First-principles data

When polar orthorhombic (Pca21) ZrO2 with Ga on 6.25% of the cation sites and compensating vacancies on 1.56% of the O sites (clamped to the polar phase's (111) plane at +2% biaxial strain, in its own lowest orientation, one quasi-random Zr30Ga2O63 cell) is calculated with HSE06 on r²SCAN+rVV10 geometries (remark: not checked against measurements), the calculated band gap (counting any defect levels) is 5.1 eV.
When Ni(CH3CH(CH3)NC(CH3)NC(CH3)CH3)(iPr-amd) adsorbed on Al-terminated NiAl(100) (iPr-amd: N,N'-diisopropylacetamidinate) is calculated with RPBE//rev-vdW-DF2 (remark: the same calculation in rev-vdW-DF2 missed its lab check), the formation energy (against Ni(s), CH4(g), NH3(g) and H2(g)) is 16.79 eV.